When the monoclinic Ca4O3F2 (001) surface in C2/m (slab thickness = 14.3 Å) is calculated with GGA-PBEsol, the surface energy is 0.4 J/m2.
We ran r2SCAN meta-GGA on the (100) surface of La2Cr2CSi2 in I4/mmm (6.0 Å film) (remark: doubtful) and found that its surface energy is 1.1 J/m2.